Computed values

polar o-HfO₂ with 6.25% of the cations replaced by Nd and 1.56% of the O sites left vacant as compensation, (111) film at 0% biaxial strain, one quasi-random Hf30Nd2O63 cell | r2SCAN+rVV10 | average Born effective charge of Nd 4.15 e | average Born effective charge of Hf 5.18 e | average Born effective charge of O -2.60 e